Calculated properties

At the r2SCAN molecular dynamics level, the recoil ejection of GaF from the surface of rearranged form of bare β-Ga2O3(010), then modified (O replaced by 2 F: 0.7 per nm²) (kick along the outward normal to the group GaF as a whole with ligands that it shared with its neighbours, which has 3 Ga-O and 1 F-Ga bonds to the surface and whose Ga lies 0.53 Å below the highest atom, 1.37 nm² cell at 0 K, one trajectory after a recoil of 16.23 eV) shows a F_restoring on GaF at t = 87.95 fs of 0.71 eV/Å, a F_restoring on GaF at t = 106.66 fs of 0.37 eV/Å and a F_restoring on GaF at t = 123.94 fs of 0.17 eV/Å.